{"formula": "NiSi", "sg": "No. 62", "case": "Cl bound to the Ni vacancy, 5 Ni and 1 Si neighbouring Cl, after migration of one Si from its own sublattice to that of Ni", "xc": "DFT (r2SCAN)", "remark": "rough, from a coarse k-mesh", "relaxation volume [Å³]": 13.2}
{"formula": "the gas-phase reaction Fe(acac)3 + NH3 → Fe(NH2)(acac)2 + Hacac", "case": "acac: acetylacetonato", "xc": "PBE0-D3(BJ)", "remark": "a ground state's spin is unsure", "magnitude of the transition state's imaginary frequency [cm-1]": 678, "N-H distance in the transition state (breaking bond) [Å]": 1.335, "Fe-O distance in the transition state (breaking bond) [Å]": 3.610, "O-H distance in the transition state (forming bond) [Å]": 1.154, "Fe-N distance in the transition state (forming bond) [Å]": 1.946}
{"formula": "Ni", "sg": "No. 225", "case": "Cd solute atom at the (111) surface, Cd substituting for a surface-layer Ni atom at the foot of the close-packed B-type step (triangular microfacet) on unreconstructed vicinal (332), terrace width 11.3 Å, one Cd per 7.3 Å of step", "xc": "DFT-PBEsol", "height above the unrelaxed step edge [Å]": -1.71, "offset from the unrelaxed step edge towards the lower terrace [Å]": 0.87, "shortest Cd-Ni distance [Å]": 2.49}
{"formula": "single Zn atom on a freestanding h-BN sheet, one layer thick, with one B atom removed", "case": "adsorption configuration, supercell of 71 atoms excluding the adatom", "xc": "r²SCAN+rVV10", "highest filled level relative to the vacuum (on the atom's side) [eV]": -5.58, "lowest empty level relative to the vacuum (on the atom's side) [eV]": -5.32}
{"formula": "amorphous InZnO_x (In/Zn = 1/1)", "case": "O atom (bonded to 4 In and 1 Zn; to 3 In and 1 Zn without the defect; 3.89 Å from the defect) at an O vacancy holding one H (charge -1; as H on metal; the missing O was bonded to 2 In and 1 Zn; nearest metals In at 1.6 Å, In at 1.8 Å, Zn at 2.3 Å, In at 3.2 Å and In at 3.3 Å)", "xc": "LAK on r²SCAN geometries", "remark": "such values missed their lab check; a learned potential made the glass; the structure isn't a minimum in HSE06; it may ionize in a larger cell; metals trap two of the electrons, and in HSE06 such forms are almost never as stable as charge +1; the sign means little, as η is near 1", "quadrupole coupling C_Q of ¹⁷O [MHz]": -1.41}
{"formula": "Zr5Sn3P", "sg": "P63/mcm", "case": "r2SCAN structure", "xc": "r²SCAN + Boltzmann transport with a constant mean free path", "remark": "this method missed its lab check", "apparent carrier density from the size of the mean Hall coefficient at 295 K [×10²² cm⁻³]": 0.945, "Hall mobility at 295 K per nm of mean free path [cm²/(V s)]": 2.66}
{"formula": "the reaction CH3C(CH2)NH2* → CH2C(CH2)NH2* + H* on Al-terminated θ-CuAl2(001)", "xc": "harmonic transition-state theory on optB88-vdW//rev-vdW-DF2", "remark": "the same calculation in rev-vdW-DF2 missed its lab check on barriers", "log10 of the forward rate constant in s⁻¹ (200 °C)": -1.4, "log10 of the forward rate constant in s⁻¹ (300 °C)": 1.3, "log10 of the forward rate constant in s⁻¹ (400 °C)": 3.1, "log10 of the backward rate constant in s⁻¹ (300 °C, per site at unit coverages)": 4.4, "log10 of the reaction probability per collision from the gas (300 °C)": -1.5}
{"formula": "wurtzite CdS", "case": "Nᵢ defect", "xc": "hybrid DFT (HSE06)", "remark": "a lower state may be missing; this method missed its lab check on levels", "zero phonon line (hole capture at charge 0) [eV]": 1.36, "relaxation energy (hole capture at charge 0) [eV]": 0.82, "mean phonon energy (hole capture at charge 0) [meV]": 54, "classical barrier to nonradiative capture (hole capture at charge 0) [eV]": 0.09}
{"formula": "MeOH adsorbed on aminated monoclinic HfO2(001), with 3.8 bridging NH2 and 3.8 bridging OH per nm²", "case": "molecularly adsorbed at 0.95 per nm²", "xc": "HSE06-D3//r²SCAN+rVV10", "remark": "not checked against measurements; the surface is metastable, as it has a lower form", "adsorption energy (negative if bound) [eV]": -0.95}
{"formula": "amorphous HfF4", "case": "reaction HfBr* + F* + HBr(g) → HfBr2* + HF(g) at a top Hf atom (originally bonded to 6 F), 1.39 nm² cell", "xc": "rev-vdW-DF2//r²SCAN+rVV10", "remark": "not checked against measurements; one site of one small amorphous model", "reaction energy of the ligand's uptake [eV]": 0.30}
{"formula": "surface-bound SiF on the (110) facet of molybdenum", "case": "supercell area of 1.12 nm²", "xc": "RPBE//rev-vdW-DF2", "remark": "lies above a mixture of thinner and denser layers in rev-vdW-DF2", "mean formation energy per adsorbate (5.3 per nm², against HF(g), SiH4(g) and H2(g)) [eV]": -2.15}
{"formula": "clean TiN(100)", "case": "MoCl5 adsorbed on a full inhibitor layer of bis(dimethylamino)dimethylsilane (bound by SiMe2(NMe2)2 → SiC4H12N* + C2H6N*; 1.1 per nm²), less one molecule per cell,, surface cell area 1.78 nm²", "xc": "transition-state theory on r²SCAN+rVV10", "remark": "not checked against measurements; with estimated vibrations", "Arrhenius activation energy of molecular desorption (400 °C) [eV]": 6.74, "log10 of the prefactor of molecular desorption in s⁻¹ (400 °C)": 19.3, "log10 of the rate constant of molecular desorption in s⁻¹ (250 °C)": -45.6, "log10 of the rate constant of molecular desorption in s⁻¹ (400 °C)": -31.2, "log10 of the rate constant of molecular desorption in s⁻¹ (550 °C)": -22.0}
{"formula": "amorphous Si₃N₄ surface with 4.3 F atoms and 4.3 NH groups per nm²", "case": "MoCl5 adsorbed, 1.16 nm² periodic slab, gas held at 10 Pa", "xc": "transition-state theory on HSE06-D3(BJ)//r²SCAN+rVV10", "remark": "not checked against measurements; one patch of a glass that a learned potential made; the slab has a lower form", "log10 of the equilibrium fractional coverage by the intact molecule, ignoring reactions (250 °C)": -3.4}
{"formula": "wurtzite-structure Al₀.₆₇Sc₀.₃₃N with 4.17% of its cation sites occupied by Gd", "case": "no applied stress, one quasirandom Al₃₀Sc₁₆Gd₂N₄₈ supercell, single-domain homogeneous reversal by way of the h-BN-type structure", "xc": "DFT (LDA)", "spontaneous polarization (half the charge switched along c) [μC/cm²]": 104.0}
{"formula": "Lu-doped tetragonal (P42/nmc) ZrO₂ with Lu on 18.8% of cation sites and compensating vacancies on 4.69% of O sites", "case": "fully relaxed, single Zr₂₆Lu₆O₆₁ SQS", "xc": "r²SCAN+rVV10", "remark": "nearer to cubic than to tetragonal", "volume per cation site [Å³]": 33.68}
{"formula": "reaction AlCpI* → Al(Cp)* + I* on Al-terminated Al3Ti(110)", "xc": "harmonic transition-state theory on rev-vdW-DF2", "remark": "this method missed its lab check on barriers; only an estimate, as no saddle converged", "log10 of the forward rate constant in s⁻¹ (200 °C)": 9.1, "log10 of the forward rate constant in s⁻¹ (300 °C)": 9.7, "log10 of the forward rate constant in s⁻¹ (400 °C)": 10.0, "log10 of the backward rate constant in s⁻¹ (300 °C, per site at unit coverages)": 10.3}